Task: estimate the HSE result for K₃Np₃SnSe₈ (R3̄m).
Answer: calculated E_gap 0.00 eV

Task: estimate the HSE result for CaYBiSe₄ (P2/m).
Answer: calculated E_gap 1.68 eV